According to HSE, perite BiPbO2Cl (110) (20.4 Å thick film) has an electron affinity of 2.74 eV.

According to r2SCAN+D4, ZnCd2S3 (010) (Pmn2_1) (12.1 Å thick film) has an electron affinity of 4.05 eV.

According to r²SCAN, AlZnPS (11-20) (R3m) (9.6 Å thick film) has an electron affinity of 3.92 eV.

At the r2SCAN+D4 level, I substituting for Se in a sheet of Ga2SeS (1 in 8) (remark: doubtful) shows an electron affinity of 4.06 eV.

At the r²SCAN level, MgBa2B2S6 (100) (C2/m) (5.0 Å thick film) shows an electron affinity of 1.81 eV.

According to r²SCAN, AlNaSe2 (100) (I4/mcm) (15.1 Å thick film) has an electron affinity of 3.39 eV.

According to GGA-PBEsol, Cd5SSe2Te2 (010) (Cm) (4.4 Å thick film) has an electron affinity of 3.64 eV.

At the r²SCAN level, ordered InP0.8As0.2 (100) (I-4) (18.7 Å thick film) shows an electron affinity of 3.61 eV.